| Formula | Symmetry | System | Functional | Result |
|---|---|---|---|---|
| CaGeN | P4/nmm | neutral calcium vacancy (V_Ca), supercell of 24 atoms | HSE06 hybrid DFT | density of states N(E) averaged over approximately EF ± 0.4 eV 0.145 states/eV per atom |
| Y2IrSi2 | C2/m | Ag substituting for Ir, 1 in 6 | optB86b-vdW | density of states N(E) averaged over approximately EF ± 0.4 eV 0.611 states/eV per atom |
| FePd6Zn5 | C2/m | - | DFT (PBEsol) | density of states N(E) averaged over approximately EF ± 0.4 eV 0.427 states/eV per atom; spin polarization around the Fermi energy -45.25 %; polycrystalline shear modulus in the Voigt-Reuss-Hill approximation 62.36 GPa; Hill-averaged Young's modulus 166.8 GPa; highest spin moment of any atom 3.135 μ_B; Poisson's ratio (Voigt–Reuss–Hill average) 0.338 |
| Cu4GaTe5 | Cm | neutral tellurium vacancy (V_Te) (site 3 of 5), supercell of 30 atoms | r²SCAN+SOC | density of states N(E) averaged over approximately EF ± 0.4 eV 0.549 states/eV per atom |
| Mn3Sn | P63/mmc | Bi substituting for Sn, 1 in 6 | DFT-LDA | density of states N(E) averaged over approximately EF ± 0.4 eV 1.191 states/eV per atom; spin polarization around the Fermi energy 19.27 %; total magnetization of the cell 31.8 μ_B; highest spin moment of any atom 1.896 μ_B |
| CrPd12Sn3 | P4/mmm | neutral antisite tin on the palladium sublattice (Sn_Pd) (site 3 of 5), supercell of 32 atoms | DFT (PBEsol) | density of states N(E) averaged over approximately EF ± 0.4 eV 0.602 states/eV per atom; spin polarization around the Fermi energy 37.96 %; total magnetization of the cell 6.676 μ_B; highest spin moment of any atom 3.072 μ_B |
| Mn2CoNi9 | P4/mmm | vanadium incorporated on the manganese sublattice, 1/8 substitution | DFT (PBEsol) | density of states N(E) averaged over approximately EF ± 0.4 eV 1.134 states/eV per atom; spin polarization around the Fermi energy -28.29 %; total magnetization of the cell 48.61 μ_B; highest spin moment of any atom 3.269 μ_B |
| Zr2WSi2 | P4/mbm | neutral tungsten vacancy (V_W), supercell of 30 atoms | DFT (PBEsol) | density of states N(E) averaged over approximately EF ± 0.4 eV 0.415 states/eV per atom |
| La2Zn2CdGa2 | C2/m | - | DFT-LDA | density of states N(E) averaged over approximately EF ± 0.4 eV 0.559 states/eV per atom |
| PuIr2 | Fd-3m | Hf substituting for Pu, 1 in 8 | optPBE-vdW | density of states N(E) averaged over approximately EF ± 0.4 eV 1.991 states/eV per atom; spin polarization around the Fermi energy 67.60 %; total magnetization of the cell 33.74 μ_B; highest spin moment of any atom 4.979 μ_B |
| HfZrTa2Se8 | Cm | vanadium incorporated on the tantalum sublattice (site 2 of 2), 1/4 substitution | rVV10 | density of states N(E) averaged over approximately EF ± 0.4 eV 0.407 states/eV per atom; spin polarization around the Fermi energy 26.19 %; total magnetization of the cell 2.158 μ_B; highest spin moment of any atom 1.742 μ_B |
| Ba2MgPd4In3 | C222 | lanthanum incorporated on the barium sublattice (La_Ba), 1/6 substitution | r2SCAN meta-GGA | density of states N(E) averaged over approximately EF ± 0.4 eV 0.537 states/eV per atom |
| Sc4SbS2 | P21/m | - | DFT (PBEsol) | density of states N(E) averaged over approximately EF ± 0.4 eV 0.586 states/eV per atom |
| ScNi4Au | F-43m | zinc incorporated on the nickel sublattice (Zn_Ni), 25% Zn doping | v2-sregTM | density of states N(E) averaged over approximately EF ± 0.4 eV 0.603 states/eV per atom |
| MoNiB2 | P21/m | neutral C interstitial, 32-atom cell | DFT (PBEsol) | density of states N(E) averaged over approximately EF ± 0.4 eV 0.332 states/eV per atom |
| Rh3Si | I4/mcm | In substituting for Si, 1 in 8 | DFT (PBEsol) | density of states N(E) averaged over approximately EF ± 0.4 eV 0.875 states/eV per atom |